Formula; Space group; System; Method; Remark; Result; measured
(110)-oriented ZrTiPd2 surface; P4/mmm; 6.5 Å thick film; LDA; -; work function 3.71 eV; -
hafnium germanate (HfGeO4); P21212; -; M08-HX; -; "calculated max. energy gap near E_F 8.734 eV; calculated E_LUMO − E_HOMO 8.734 eV"; -
zinc telluride (ZnTe); P6422; Mg_Zn, 1 out of 12; r²SCAN; -; "lattice constant a 4.305 Å; cell parameter along the c axis 9.789 Å; average bond length at the dopant site (4 nearest neighbors) 2.796 Å; ΔV_atom/V_atom 1.312 %"; -
SnC2O4; C2/c; P substituting for C, 1 in 12; r²SCAN+rVV10; doubtful; substitution energy E_sub -0.09 eV; -
NbRhCoGa; F-43m; (110) surface, 4.3 Å film; GGA-PBEsol; -; "average nearest-neighbor distance ⟨d_NN⟩ 2.418 Å; height difference between the highest and lowest nuclei in the film 2.365 Å; shortest interatomic distance d_min 2.323 Å"; -
In3AlP4; R-3m; -; MS-PBEl; doubtful: it includes the strain energy of another functional's geometry; formation energy from the elements -0.02 eV/atom; -
Mg3Zn5Se4Te4; Pm; -; r²SCAN; -; "lattice constant a 10.11 Å; b-axis length 4.248 Å; cell parameter along the c axis 10.12 Å"; -
Pt2Te3; R-3c; Vac_Te[0], 30-atom host supercell; GGA-PBEsol; -; density of states N(E) averaged over approximately E_F ± 0.4 eV 0.498 states/eV per atom; -
(110)-oriented Mg3PtAu2 surface; P4/mmm; 6.7 Å thick film; HSE06; -; work function 4.07 eV; -
Ag3Zn3Al; P63/m; Al_Zn[0], 28-atom host supercell; LDA; -; density of states N(E) averaged over approximately E_F ± 0.4 eV 0.244 states/eV per atom; -
tungsten(VI) oxide (WO3); P-421m; Bi_W, 12.5% Bi doping; r²SCAN; -; "calculated max. energy gap near E_F 1.735 eV; calculated E_LUMO − E_HOMO 0.000 eV"; undoped WO3 (γ, monoclinic I): band gap = 2.6 eV (298 K)
MgYPt2; Fm-3m; -; r²SCAN-L; -; "density of states N(E) averaged over approximately E_F ± 0.2 eV 0.464 states/eV per atom; ⟨v_F⟩ 7.624 10⁵ m/s"; -
PdNb2Te5Se; Cm; -; r²SCAN+rVV10; -; "density 6.991 g cm⁻³; average nearest-neighbor distance ⟨d_NN⟩ 2.670 Å; lattice constant a 13.73 Å; b-axis length 3.539 Å; cell parameter along the c axis 11.18 Å; lattice angle β of the conventional cell 118.1 deg"; -
MgCoO3; R-3; -; WC; -; magnetic moment 0.20 μ_B/atom; -
Au3Te6BrCl2; P1; -; BEEF-vdW; -; excess enthalpy over a mechanical mixture of Cm AuTe2Cl and Cm AuTe2Br 1.005 meV/atom; -
Yb2Pd2In; P4/mbm; Cd_In, 1 out of 6; r²SCAN; -; substitution energy E_sub 0.40 eV; -